Simulation summary

LaNaOTe (P4/nmm) was studied in DFT-r2SCAN (remark: doubtful), where its hole eff. mass (directional harmonic avg.) equals 0.665 mₑ.

V3Mo (Immm) was studied in PET-OMAD-S (machine-learned potential), where its compression modulus equals 186 GPa.

Sb2BiPTe2Se4 (Cm, No. 8) was studied in r2SCAN+D3(BJ), where its mass per unit volume equals 6.059 g cm⁻³, its average nearest-neighbor distance equals 2.652 Å, its cell length a equals 14.24 Å, its b-axis lattice constant equals 4.038 Å, its length of lattice vector c equals 10.13 Å and its conventional-cell β equals 96.94 °.

Within DFT-PBEsol, NbTa4 (I4/mmm, No. 139) is found to have a compression modulus of 203 GPa.